Computed values

Compound	Case	Functional	Remark	Result
an isolated pair of neutral Mn and Te atoms	lowest electronic state found, relative to the separate atoms	scalar-relativistic Hartree-Fock	not checked against measurements	interaction energy (1.3 Å apart) 52.53 eV; interaction energy (1.4 Å apart) 35.55 eV; interaction energy (1.5 Å apart) 24.17 eV; interaction energy (1.6 Å apart) 16.29 eV; interaction energy (1.8 Å apart) 6.919 eV; interaction energy (2 Å apart) 2.396 eV
neutral B atom interacting with a neutral C atom in vacuum	lowest-energy state found, with respect to the isolated atoms	scalar-relativistic MP2	not checked against measurements	interaction energy (0.05 Å apart) 6367.7 eV; interaction energy (0.07 Å apart) 4098.9 eV; interaction energy (0.1 Å apart) 2491.7 eV; interaction energy (0.125 Å apart) 1784.1 eV; interaction energy (0.15 Å apart) 1331.3 eV; interaction energy (0.2 Å apart) 795.9 eV
an isolated pair of neutral Sn and Os atoms	lowest electronic state found, relative to the separate atoms	scalar-relativistic PBE0	not checked against measurements; lacks spin-orbit coupling, which matters here	interaction energy (1.8 Å apart) 6.585 eV; interaction energy (2 Å apart) 0.003 eV; interaction energy (2.2 Å apart) -2.460 eV
neutral Be atom interacting with a neutral Ca atom in vacuum	lowest-energy state found, with respect to the isolated atoms	scalar-relativistic CCSD(T)	not checked against measurements; less sure, as one determinant describes the pair poorly	interaction energy (2.6 Å apart) 0.525 eV; interaction energy (2.8 Å apart) 0.235 eV
an isolated pair of neutral Sr and Hf atoms	lowest electronic state found, relative to the separate atoms	scalar-relativistic Hartree-Fock	not checked against measurements	interaction energy (0.8 Å apart) 571.2 eV; interaction energy (0.9 Å apart) 357.8 eV; interaction energy (1 Å apart) 230.6 eV
neutral Mg atom interacting with a neutral Cr atom in vacuum	lowest-energy state found, with respect to the isolated atoms	scalar-relativistic r2SCAN	not checked against measurements	interaction energy (1.6 Å apart) 6.877 eV; interaction energy (1.8 Å apart) 3.475 eV; interaction energy (2 Å apart) 1.560 eV; interaction energy (2.2 Å apart) 0.477 eV; interaction energy (2.4 Å apart) -0.103 eV; interaction energy (2.6 Å apart) -0.374 eV
neutral N atom interacting with a neutral Si atom in vacuum	lowest-energy state found, with respect to the isolated atoms	scalar-relativistic PBE0	not checked against measurements; the basis may hold a barely bound electron too tightly	interaction energy (0.15 Å apart) 3887.7 eV
an isolated pair of neutral Be and W atoms	lowest electronic state found, relative to the separate atoms	scalar-relativistic LDA	not checked against measurements	interaction energy (0.15 Å apart) 8733.9 eV; interaction energy (0.2 Å apart) 4812.6 eV; interaction energy (0.25 Å apart) 2919.3 eV; interaction energy (0.3 Å apart) 1903.1 eV; interaction energy (0.35 Å apart) 1295.8 eV; interaction energy (0.4 Å apart) 905.0 eV
an isolated pair of neutral Cl and Re atoms	lowest electronic state found, relative to the separate atoms	scalar-relativistic ωB97M-V	not checked against measurements	interaction energy (0.3 Å apart) 7429.9 eV; interaction energy (0.35 Å apart) 4970.8 eV; interaction energy (0.4 Å apart) 3437.8 eV; interaction energy (0.45 Å apart) 2421.2 eV; interaction energy (0.5 Å apart) 1738.2 eV; interaction energy (0.6 Å apart) 958.3 eV
neutral K atom interacting with a neutral Sb atom in vacuum	lowest-energy state found, with respect to the isolated atoms	scalar-relativistic r2SCAN	not checked against measurements	interaction energy (0.25 Å apart) 10033.4 eV; interaction energy (0.3 Å apart) 6632.4 eV; interaction energy (0.35 Å apart) 4475.6 eV; interaction energy (0.4 Å apart) 3145.2 eV; interaction energy (0.45 Å apart) 2287.3 eV; interaction energy (0.5 Å apart) 1714.6 eV
neutral B atom interacting with a neutral Te atom in vacuum	lowest-energy state found, with respect to the isolated atoms	scalar-relativistic MP2	not checked against measurements	interaction energy (1.6 Å apart) -1.533 eV; interaction energy (1.8 Å apart) -3.723 eV
neutral Mn atom interacting with a neutral Co atom in vacuum	lowest-energy state found, with respect to the isolated atoms	scalar-relativistic MP2	not checked against measurements; far from CCSD(T), as second order isn't enough	interaction energy (1.1 Å apart) 29.04 eV; interaction energy (1.2 Å apart) 13.55 eV; interaction energy (1.3 Å apart) 4.348 eV
neutral As atom interacting with a neutral Ta atom in vacuum	lowest-energy state found, with respect to the isolated atoms	scalar-relativistic ωB97M-V	not checked against measurements	interaction energy (0.35 Å apart) 8312.8 eV; interaction energy (0.4 Å apart) 5634.5 eV; interaction energy (0.45 Å apart) 3957.4 eV; interaction energy (0.5 Å apart) 2847.1 eV; interaction energy (0.6 Å apart) 1504.0 eV; interaction energy (0.7 Å apart) 825.6 eV
neutral Re atom interacting with a neutral Hg atom in vacuum	lowest-energy state found, with respect to the isolated atoms	scalar-relativistic CCSD(T)	not checked against measurements	interaction energy (0.45 Å apart) 7882.1 eV; interaction energy (1 Å apart) 336.9 eV; interaction energy (1.1 Å apart) 213.3 eV
neutral O atom interacting with a neutral Ne atom in vacuum	lowest-energy state found, with respect to the isolated atoms	scalar-relativistic Hartree-Fock	not checked against measurements	interaction energy (2.2 Å apart) 0.198 eV; interaction energy (2.4 Å apart) 0.084 eV; interaction energy (2.6 Å apart) 0.035 eV
neutral Sn atom interacting with a neutral Au atom in vacuum	lowest-energy state found, with respect to the isolated atoms	scalar-relativistic PBE0	not checked against measurements	interaction energy (1.5 Å apart) 35.57 eV; interaction energy (1.6 Å apart) 21.83 eV; interaction energy (1.8 Å apart) 7.011 eV; interaction energy (2 Å apart) 0.771 eV; interaction energy (2.2 Å apart) -1.703 eV; interaction energy (2.4 Å apart) -2.514 eV
an isolated pair of neutral Ti and Rh atoms	lowest electronic state found, relative to the separate atoms	scalar-relativistic CCSD(T)	not checked against measurements	interaction energy (0.3 Å apart) 6745.9 eV; interaction energy (0.35 Å apart) 4514.7 eV; interaction energy (0.4 Å apart) 3151.1 eV; interaction energy (0.45 Å apart) 2268.1 eV; interaction energy (0.5 Å apart) 1670.4 eV; interaction energy (0.6 Å apart) 954.7 eV
neutral Fe atom interacting with a neutral Lu atom in vacuum	lowest-energy state found, with respect to the isolated atoms	scalar-relativistic MP2	not checked against measurements; less sure, as one determinant describes the pair poorly; far from CCSD(T), as second order isn't enough	interaction energy (1.4 Å apart) 8.099 eV; interaction energy (1.5 Å apart) 3.244 eV; interaction energy (1.6 Å apart) 2.394 eV; interaction energy (2 Å apart) 1.352 eV
neutral Fe atom interacting with a neutral In atom in vacuum	lowest-energy state found, with respect to the isolated atoms	scalar-relativistic CCSD(T)	not checked against measurements	interaction energy (2.2 Å apart) -0.009 eV; interaction energy (2.4 Å apart) -0.583 eV
neutral C atom interacting with a neutral Ca atom in vacuum	lowest-energy state found, with respect to the isolated atoms	scalar-relativistic ωB97M-V	not checked against measurements	interaction energy (0.1 Å apart) 8949.5 eV; interaction energy (0.125 Å apart) 6296.3 eV; interaction energy (0.15 Å apart) 4660.5 eV; interaction energy (0.2 Å apart) 2783.4 eV; interaction energy (0.25 Å apart) 1767.1 eV; interaction energy (0.3 Å apart) 1173.1 eV
an isolated pair of neutral H and Ar atoms	lowest electronic state found, relative to the separate atoms	scalar-relativistic CCSD(T)	not checked against measurements	interaction energy (0.05 Å apart) 3726.9 eV; interaction energy (0.07 Å apart) 2390.8 eV; interaction energy (0.1 Å apart) 1433.1 eV; interaction energy (0.125 Å apart) 1013.7 eV; interaction energy (0.15 Å apart) 753.3 eV; interaction energy (0.2 Å apart) 462.8 eV
neutral Rb atom interacting with a neutral Re atom in vacuum	lowest-energy state found, with respect to the isolated atoms	scalar-relativistic r2SCAN	not checked against measurements	interaction energy (0.35 Å apart) 9419.4 eV; interaction energy (0.4 Å apart) 6466.8 eV; interaction energy (0.45 Å apart) 4561.0 eV; interaction energy (0.5 Å apart) 3247.0 eV; interaction energy (0.6 Å apart) 1703.7 eV; interaction energy (0.7 Å apart) 968.4 eV
an isolated pair of neutral Mo and La atoms	lowest electronic state found, relative to the separate atoms	scalar-relativistic MP2	not checked against measurements	interaction energy (1.5 Å apart) 22.44 eV
an isolated pair of neutral Cl and Pt atoms	lowest electronic state found, relative to the separate atoms	scalar-relativistic MP2	not checked against measurements; lacks spin-orbit coupling, which matters here	interaction energy (1 Å apart) 132.2 eV; interaction energy (1.1 Å apart) 80.61 eV; interaction energy (1.2 Å apart) 49.03 eV; interaction energy (1.3 Å apart) 29.18 eV; interaction energy (1.4 Å apart) 16.51 eV; interaction energy (1.5 Å apart) 8.402 eV